At the r²SCAN level, Ti$_{4}$LiN$_{4}$ in No. 87 shows a calculated band-gap energy of 0.00 eV.
At the GGA-PBEsol level, NbMgB$_{4}$ in No. 191 shows a crystallographic density D$_{x}$ of 4.76 g cm⁻³, an energy above the convex hull of competing phases of 10 meV per atom and an electronic DOS g(E$_{F}$) of 0.35 per eV per atom.
At the r²SCAN level, Cu$_{2}$SrLiSb$_{2}$ in No. 164 shows a cell volume per atom of 21.5 A^3/atom.
At the phonons alone in PBEsol, with the spins held in order, at 300 K level, Fe$_{13}$Si$_{3}$ in No. 221 shows an electron mean free path due to electron-phonon scattering at room temperature of 4.4 nm and an intrinsic (phonon-limited) resistivity ρ at room temperature of 30.82 μΩ cm.
At the r²SCAN level, a (1 0 1)-oriented Cr$_{2}$SiO$_{5}$ surface in No. 2 shows a surface energy σ of 1.72 J/m².
At the HSE level, PtPdS$_{2}$ in No. 84 shows a calculated band-gap energy of 0.86 eV.
At the r²SCAN level, Ni2SiO6 in P-31m shows a K$_{0}$ of 283 GPa.
At the r²SCAN level, In$_{3}$AuRh$_{2}$Ti$_{3}$Mg$_{2}$ in No. 119 shows a cell volume per atom of 17.8 A^3/atom.